the gas-phase dissociative ionization e⁻ + [LiH]2 → LiH⁺ (as loosely held pieces) + LiH + 2 e⁻ by B2GP-PLYP-D3(BJ)//ωB97X-D3(BJ) (remark: not checked against measurements) -> thermodynamic threshold energy at 0 K 9.62 eV